Computed values

When La2InTe (R-3m) is calculated with SevenNet-l3i5 (machine-learned potential) (remark: doubtful: it relaxed to a cell whose proportions differ from the given one's by over 8%), the lowest zone-centre optic mode frequency (negative when imaginary) is 81.08 1/cm.